First-principles data

Crystal & Space group & Theory & Formation energy [eV/atom] & expt. \\
\hline
Au$_2$Zn$_2$CuAgSi$_2$Te$_8$ & P1 & DFT (r2SCAN) & -0.19 & - \\
Li3MgUO4N & Cm & DFT (r2SCAN) & -2.46 & - \\
ZrRb$_2$As$_2$ & Ibam & r2SCAN+rVV10 & -0.85 & - \\
W$_2$V$_2$BiTbO$_{12}$ & P2$_1$ & r2SCAN+U & -2.50 & - \\
GeO2 & I41/amd & DFT (PBEsol) & -1.67 & GeO2 (phase not stated): formation enthalpy = -580 kJ/mol, or -2.004 eV/atom (298 K) \\
ordered ScTa$_{0.25}$Nb$_{0.75}$O$_4$ & Pmm2 & DFT (r2SCAN) & -3.35 & - \\
Pb$_6$Tl$_6$CdK$_6$ & R$\bar{3}$ & DFT (r2SCAN) & -0.23 & - \\
Mn$_6$Cu$_2$LiTe$_9$ & Imm2 & DFT (r2SCAN) & -0.46 & - \\
HgTiO3 & R-3c & DFT (r2SCAN) & -2.08 & - \\
SnHg$_2$Ag$_3$CsAs$_4$Te$_2$Se$_{10}$ & P1 & r2SCAN+rVV10 & -0.27 & - \\
In$_2$BiS$_4$ & P4/nnc & DFT (r2SCAN) & -0.63 & - \\
BSF & P63mc & r2SCAN+rVV10 & -1.61 & - \\